First-principles data

Within DFT-LDA, VAg4 (space group #12) is found to have a density of states within about 0.4 eV of the Fermi energy of 0.785 states/eV per atom and a maximum local spin moment of 2.102 μ_B. Hf2SnSe4Te2 (space group C2/m) was studied in optPBE-vdW, where its density of states within about 0.4 eV of the Fermi energy equals 0.295 states/eV per atom. Within AM05, NiSe (nickel monoselenide) (space group #131) is found to have a density of states within about 0.4 eV of the Fermi energy of 0.752 states/eV per atom. Within HSE06 hybrid DFT, YRhNi2 (space group C2/m) (remark: doubtful: it relaxed to a cell whose proportions differ from the given one's by over 8%) is found to have a density of states within about 0.4 eV of the Fermi energy of 0.232 states/eV per atom, a spin polarisation of the electronic states near the Fermi level of -20.56 % and a maximum local spin moment of 0.800 μ_B. Within HSE06 hybrid DFT, Fe5Ge (space group #12) is found to have a density of states within about 0.4 eV of the Fermi energy of 0.248 states/eV per atom, a spin polarisation of the electronic states near the Fermi level of -6.90 % and a maximum local spin moment of 3.069 μ_B. Sn4P5N3 (space group R3) was studied in HLE17, where its density of states within about 0.4 eV of the Fermi energy equals 0.225 states/eV per atom. Ni4NbWAl6 (space group #12) (lattice parameters set to Ti4NbWAl6 values) was studied in HSE06 hybrid DFT, where its density of states within about 0.4 eV of the Fermi energy equals 0.392 states/eV per atom. NbWTiO9 (space group #156) was studied in optB86b-vdW, where its density of states within about 0.4 eV of the Fermi energy equals 0.679 states/eV per atom and its maximum local spin moment equals 0.000 μ_B. V2MoN3 (space group #155) was studied in DFT-LDA, where its density of states within about 0.4 eV of the Fermi energy equals 0.408 states/eV per atom. Within DFT (PBEsol), V3Mn6Al2Ga (space group #71) (remark: doubtful) is found to have a density of states within about 0.4 eV of the Fermi energy of 0.696 states/eV per atom, a spin polarisation of the electronic states near the Fermi level of -72.62 %, a VRH shear modulus G of 105.5 GPa, a Hill-averaged Young's modulus of 271.2 GPa, a highest Gamma-point phonon wavenumber of the calculated cell of 392.7 1/cm and a maximum local spin moment of 1.350 μ_B. Within DFT-LDA, HfZrSb (space group #15) is found to have a density of states within about 0.4 eV of the Fermi energy of 0.689 states/eV per atom. Within optB88-vdW, Ta6AgAu3 (space group #38) is found to have a density of states within about 0.4 eV of the Fermi energy of 0.601 states/eV per atom. Within HSE06 hybrid DFT, Ta2NbPd6Al3 (space group #65) is found to have a density of states within about 0.4 eV of the Fermi energy of 0.475 states/eV per atom, a highest Gamma-point phonon wavenumber of the calculated cell of 329.2 1/cm and a ΔH_mix relative to NbPd2Al (P4/mmm) and TaPd2Al (P4/mmm) of -2.349 meV/atom. Within HSE06 hybrid DFT, Sc4BiSb3Se4 (space group #107) is found to have a density of states within about 0.4 eV of the Fermi energy of 0.364 states/eV per atom. Within OFR2, NbC (columbium carbide) (space group #38) is found to have a density of states within about 0.4 eV of the Fermi energy of 0.762 states/eV per atom. delta-WN (space group P-6m2) was studied in DFT-LDA, where its density of states within about 0.4 eV of the Fermi energy equals 0.482 states/eV per atom.